## amorphous SiO2 with 4.1 F per nm², reaction F* + RuO4 → RuO4F* (bound by one of its O in the place of that F), 1.45 nm² cell
r2SCAN+rVV10 results
remark: one patch of a glass that a learned potential made; the saddle may be that of another motion; the slab has a lower form
Bader charge of the reacting Si atom at the transition state: 3.36 e
Bader charge of the reacting F atom at the transition state: -0.58 e
Bader charge of the reacting Ru atom at the transition state: 2.51 e
Bader charge of the reacting O atom at the transition state: -1.23 e

## β-Si3N4(0001) with 6.0 OH and 6.0 NH per nm², reaction aniline → NHPh* + H* (by N-H scission, opening one of the surface's Si-N bonds), 1.50 nm² cell
r2SCAN+rVV10 results
remark: the slab has a lower form
Bader charge of the reacting Si atom at the transition state: 3.21 e
Bader charge of the reacting H atom at the transition state: 0.51 e